When monoclinic Cs2CePr2Se6 (C2/m, no. 12) is calculated with r2SCAN+rVV10 shifted to the HSE06 gap, the refractive index at long wavelengths is 2.28, the electronic permittivity is 5.18, the refractive index at 589 nm is 2.57, the birefringence at long wavelengths is 0.211, the birefringence at 589 nm is 0.427 and the onset of direct absorption at 1 per μm is 2.29 eV.